Sr₃Ru₄Sn₄ (I4̄2m) | DFT (r2SCAN) | unit-cell parameter a: 8.118 angstrom | cell length c: 8.118 angstrom
Ca₅NbN₄F₂ (Amm2) | DFT (r2SCAN) | unit-cell parameter a: 6.989 angstrom | b lattice parameter: 9.611 angstrom | cell length c: 5.784 angstrom
strontium tellurite (P2₁/c), substitutional S on the O site (SO) (site 3 of 3), 1 in 24 | DFT (r2SCAN) | unit-cell parameter a: 6.865 angstrom | b lattice parameter: 7.227 angstrom | cell length c: 8.914 angstrom | ⟨dNN⟩ at the dopant site: 2.316 angstrom | volume change per atom: 3.041 %
YSc₅Ga₂N₈ (Cm), substitutional Zn on the Ga site (ZnGa) (6-fold site), 1 in 6 | DFT (r2SCAN) | unit-cell parameter a: 13.92 angstrom | b lattice parameter: 3.198 angstrom | cell length c: 10.57 angstrom | mean dopant–neighbour distance over the 6 closest atoms: 2.303 angstrom | volume change per atom: 0.390 %
Mg₂FeO₄ (Fddd) | DFT (r2SCAN) | unit-cell parameter a: 8.311 angstrom | b lattice parameter: 8.311 angstrom | cell length c: 8.333 angstrom
TaNi₉Zn₂ (P4/mmm), substitutional In on the Zn site (InZn), 1 in 8 | DFT (PBEsol) | unit-cell parameter a: 3.581 angstrom | cell length c: 10.63 angstrom | mean dopant–neighbour distance over the 12 closest atoms: 2.579 angstrom | volume change per atom: 1.186 %
Sr₆SeTe₅ (C2/m), substitutional I on the Te site (ITe) (site 1 of 3), 1 in 15 | DFT (r2SCAN) | unit-cell parameter a: 8.127 angstrom | b lattice parameter: 14.04 angstrom | cell length c: 8.120 angstrom | mean dopant–neighbour distance over the 6 closest atoms: 3.463 angstrom | volume change per atom: -0.345 %
Sn₂Ge₃SiN₈ (Imm2) | DFT (r2SCAN) | unit-cell parameter a: 5.952 angstrom | b lattice parameter: 5.989 angstrom | cell length c: 8.419 angstrom
AgCu₂AuSn₂ (C2/c) | DFT (PBEsol) | unit-cell parameter a: 5.795 angstrom | b lattice parameter: 12.69 angstrom | cell length c: 5.794 angstrom
Y₂C₃N₆ (R3̄c), substitutional Ba on the Y site (BaY), 1 in 8 | DFT (r2SCAN) | unit-cell parameter a: 6.529 angstrom | cell length c: 30.04 angstrom | mean dopant–neighbour distance over the 6 closest atoms: 2.744 angstrom | volume change per atom: 3.427 %
La₃Cu₄Zn₇ (C2/m) | DFT (r2SCAN) | unit-cell parameter a: 15.65 angstrom | b lattice parameter: 4.378 angstrom | cell length c: 8.900 angstrom
Ba₅Rh₂Au (Fmmm) | DFT (r2SCAN) | unit-cell parameter a: 11.86 angstrom | b lattice parameter: 11.88 angstrom | cell length c: 15.56 angstrom